Compound & Symmetry & Method & Field gradient Vzz (Sr) [×10²¹ V/m²] & Field gradient's asymmetry (Sr) & Quadrupole coupling size (Sr) [MHz] & Highest NQR line (Sr) [MHz] & Field gradient Vzz (Pd) [×10²¹ V/m²] & Field gradient's asymmetry (Pd) \\
\hline
SrPd$_2$GeSi & I4mm, No. 107 & r2SCAN & -1.57 & 0.00 & 11.6 & 1.93 & 2.49 & 0.01 \\